Computed values

[PBEsol + dilute-defect thermodynamics] tetragonal Ru2Al3 (space group I4/mmm, #139), Al excess of 0.2 at.% (remark: the same calculation in r2SCAN missed its lab check on diffusion in compounds; a lower path may exist; uses lower magnetic states in which it wasn't relaxed): effective diffusion activation energy, Al vacancy mechanism, c direction, 300 °C, including vacancy formation and migration = 4.97 eV, effective diffusion activation energy, Ru vacancy mechanism, c direction, 300 °C, including vacancy formation and migration = 7.45 eV, effective activation energy for diffusion along c via the Ru antisite-vacancy pair at 300 °C (formation + migration) = 8.65 eV, effective E_a of diffusion by the divacancy mechanism at 300 °C, c direction, sum of formation and migration energies = 5.56 eV, c-axis effective activation energy for diffusion mediated by Al interstitials at 300 °C, E_f + E_m = 6.25 eV, c-axis effective activation energy for diffusion mediated by Ru interstitials at 300 °C, E_f + E_m = 7.57 eV